Calculated properties

[PBEsol barriers and modes in the five-frequency model] Tl in Ir at 720 °C: log10 of the solute's D in cm²/s = -23.56
[r2SCAN meta-GGA] Gd3Pd7P4 (C2/m) (remark: the magnetic order is undecided): largest atomic moment = 7.04 μB, magnetisation = 0.00 T, size of the spin polarisation at Fermi level = 0.0 %, lead of parallel spins over the best other order = -3 meV per magnetic atom
[r2SCAN meta-GGA] Ba2SrPt2 (R-3), (10-11) surface: surface energy = 0.43 J/m2
[r2SCAN+rVV10] actinium oxybromide (001) (P4/nmm, #129): surface energy = 0.28 J/m2